Simulation summary

freestanding Hf0.5Zr0.5O2 membrane with (-111) faces and 5 cation layers, derived from the monoclinic P21/c polymorph, alternating Hf and Zr planes, +3% biaxial strain, clean surfaces; r2SCAN+rVV10 (remark: not checked against measurements; the k-mesh can miss a band edge); VBM depth below the mean vacuum level of the two faces: 6.71 eV; electron affinity χ (two-surface average): 2.67 eV; theoretical band-gap energy (counting any surface states): 4.05 eV
freestanding ZrO2 membrane with (001) faces and 3 cation layers, derived from the monoclinic P21/c polymorph, uncovered surfaces; HSE06 on r2SCAN+rVV10 geometries (remark: this method missed its lab check; it may have no barrier to the lower form; only metastable; the k-mesh can miss a band edge); ionisation potential from the bulk valence band maximum at the higher-vacuum-level face: 8.39 eV; E_vac − E_VBM(bulk) on the side with the lower vacuum level: 8.18 eV
free-standing (001) slab of polar orthorhombic (Pca21) HfO2 with 6 cation layers, polarized along c, with Cl⁻ and H⁺ adsorbed on the positive and negative surfaces respectively, each at a coverage of 1 per 26 Å²; HSE06 on r2SCAN+rVV10 geometries (remark: not checked against measurements; sensitive to the arrangement of H; the k-mesh can miss a band edge); ionization potential E_vac − E_VBM at the positively polarized surface: 7.60 eV; IE of the P⁻ face: 7.14 eV; electron affinity χ of the positively poled surface: 2.65 eV; electron affinity E_vac − E_C on the side with negative bound polarization charge: 2.20 eV; theoretical band-gap energy (counting any surface states): 4.95 eV